First-principles data

According to transition-state theory on RPBE//r2SCAN+rVV10, the etch step (*O)2SiF2 + CF4(g) → (*O)SiF3 + *OCF3 (CF4 breaking the Si-O back bond) on hydroxylated (0001) surface of α-quartz SiO2 with 9.7 geminal Si-OH groups per nm² (1.44 nm² cell) (remark: r2SCAN+rVV10 missed its lab check on barriers; a lower path may exist) has a decadic logarithm of the barrier-crossing frequency per vacant site in s⁻¹ from the gas at 1 Torr and 25 °C of -89.3, a decadic logarithm of the barrier-crossing frequency per vacant site in s⁻¹ from the gas at 1 Torr and 250 °C of -50.5 and a decadic logarithm of the barrier-crossing frequency per vacant site in s⁻¹ from the gas at 1 Torr and 600 °C of -29.7.
At the transition-state theory on r2SCAN+rVV10 level, the reaction SiH4(g) → SiH3* + H* (dissociative adsorption; SiH3 goes to the Al atom and H to the N atom) at two top atoms that surface each other across a trough (bare Al and bare N) on clean AlN (10-10) (1.23 nm² cell) (remark: this method missed its lab check on barriers) shows a log10 of the number of barrier crossings per second per free site from the gas at 1 Torr, 1100 °C of 3.3, a log10 of the number of barrier crossings per second per free site from the gas at 1 Torr, 1350 °C of 3.4, a log10 of the number of barrier crossings per second per free site from the gas at 1 Torr, 1600 °C of 3.6, a log10(k/s⁻¹) from the adsorbed state at 1100 °C of 10.6, a log10(k/s⁻¹) from the adsorbed state at 1350 °C of 10.9 and a log10(k/s⁻¹) from the adsorbed state at 1600 °C of 11.1.
At the transition-state theory on ωB97M-V//r2SCAN+rVV10 with a CCSD(T) cluster correction level, the etch step (*Si)2SiF2 + HCl(g) → (*Si)SiClF2 + *SiH (HCl breaking the Si-Si back bond; once the site has reacted with 1 HF) on Si(111) with one H bonded to every outermost Si atom (1.15 nm² cell) (remark: r2SCAN+rVV10 missed its lab check on barriers) shows a common logarithm of the reaction frequency per free site in s⁻¹ at 25 °C, gas supplied at 1 Torr of -24.1, a common logarithm of the reaction frequency per free site in s⁻¹ at 250 °C, gas supplied at 1 Torr of -12.6, a common logarithm of the reaction frequency per free site in s⁻¹ at 600 °C, gas supplied at 1 Torr of -6.4, a log10(k/s⁻¹) from the adsorbed state at 25 °C of -17.6 and a log10(k/s⁻¹) from the adsorbed state at 250 °C of -5.1.
According to transition-state theory on HSE06-D3(BJ)//r2SCAN+rVV10, the reaction Si2H6(g) → SiH3* + SiH3* (dissociative adsorption) at the two atoms of one dimer (bare Ge and bare Ge) on otherwise H-covered Si(001) with a (2×1) reconstruction (2.36 nm² cell) (remark: r2SCAN+rVV10 missed its lab check on barriers) has a log10 of the number of barrier crossings per second per free site from the gas at 1 Torr, 400 °C of -0.2, a log10 of the number of barrier crossings per second per free site from the gas at 1 Torr, 600 °C of 0.3, a log10 of the number of barrier crossings per second per free site from the gas at 1 Torr, 800 °C of 0.7, a log10 of the number of barrier crossings per second per free site from the gas at 1 Torr, 1000 °C of 1.0, a log10(k/s⁻¹) from the adsorbed state at 400 °C of 6.3 and a log10(k/s⁻¹) from the adsorbed state at 600 °C of 7.6.
According to transition-state theory on HSE06-D3(BJ)//r2SCAN+rVV10, the reaction N-HfCl2(NH2)* + NH3 → N-HfCl(NH2)2* + HCl (co-reactant's ligand exchange; following N-H* + HfCl4 → N-HfCl3* + HCl and then N-HfCl3* + NH3 → N-HfCl2(NH2)* + HCl; the grafted Hf is bonded to one N and three NH2 of the surface) on β-Si3N4 (0001) surface with NH2 and NH densities of 6.0 and 6.0 nm⁻², respectively (1.50 nm² cell) (remark: r2SCAN+rVV10 missed its lab check on barriers; the products lie above the transition state) has a log10 of the number of barrier crossings per second per free site from the gas at 1 Torr, 100 °C of -4.6, a log10 of the number of barrier crossings per second per free site from the gas at 1 Torr, 200 °C of -3.1, a log10 of the number of barrier crossings per second per free site from the gas at 1 Torr, 300 °C of -2.2, a log10 of the number of barrier crossings per second per free site from the gas at 1 Torr, 400 °C of -1.5, a decadic logarithm of the kinetic constant in 1/s for an intermediate crossing the barrier at 100 °C of -2.2 and a decadic logarithm of the kinetic constant in 1/s for an intermediate crossing the barrier at 200 °C of 0.9.
According to transition-state theory on RPBE//r2SCAN+rVV10, the ligand transfer F* + BCl3 → Cl* + BFCl2, which hands Cl to a top Al atom (originally bonded to 3 O and 3 F) on fluorinated alpha-Al2O3(0001), 15.3 F/nm² (1.37 nm² cell) (remark: r2SCAN+rVV10 missed its lab check on barriers; a surface atom is also pulled from its site) has a common logarithm of the reaction frequency per free site in s⁻¹ at 150 °C, gas supplied at 1 Torr of -33.6, a common logarithm of the reaction frequency per free site in s⁻¹ at 250 °C, gas supplied at 1 Torr of -26.8 and a common logarithm of the reaction frequency per free site in s⁻¹ at 350 °C, gas supplied at 1 Torr of -22.2.
According to transition-state theory on r2SCAN+rVV10, the reaction SiH2Cl2(g) → SiHCl2* + H* (dissociative adsorption; SiHCl2 goes to the C atom and H to the Si atom) at two bonded surface atoms (bare Si and bare C) on otherwise H-covered 4H-SiC(11-20) (1.07 nm² cell) (remark: this method missed its lab check on barriers) has a log10 of the number of barrier crossings per second per free site from the gas at 1 Torr, 1100 °C of 2.3, a log10 of the number of barrier crossings per second per free site from the gas at 1 Torr, 1350 °C of 2.2, a log10 of the number of barrier crossings per second per free site from the gas at 1 Torr, 1600 °C of 2.2, a log10(k/s⁻¹) from the adsorbed state at 1100 °C of 11.5, a log10(k/s⁻¹) from the adsorbed state at 1350 °C of 11.6 and a log10(k/s⁻¹) from the adsorbed state at 1600 °C of 11.6.
At the transition-state theory on HSE06-D3(BJ)//r2SCAN+rVV10 with a ωB97M-V cluster correction level, the reaction H2(g) + Cl* → H* + HCl(g) (exchange with a surface group; the two bonds swap partners) at a surface Ge atom on Cl-covered Ge(111) (1.25 nm² cell) (remark: not checked against measurements) shows a log10 of the number of barrier crossings per second per free site from the gas at 1 Torr, 300 °C of -15.9, a log10 of the number of barrier crossings per second per free site from the gas at 1 Torr, 400 °C of -13.0 and a log10 of the number of barrier crossings per second per free site from the gas at 1 Torr, 500 °C of -10.8.